First-principles data

According to LDA (VWN), a (10-10) film of CrTe (about 10 Å thick, with Se for the outermost Te) has a magnetic moment per atom of 1.81 μB/atom.
At the PBE level, a (110)-oriented film of NiPt (thickness ≈ 12 Å, indexed as {100} in the underlying cubic cell) shows a magnetic moment per atom of 0.57 μB/atom.
According to PBE, K2ReI4Cl2 (space group I4/mmm) has a magnetic moment per atom of 0.33 μB/atom.
According to PBEsol, the (110) surface of gupeiite (triiron silicide) (5.9 Å thick film) has a magnetic moment per atom of 1.50 μB/atom.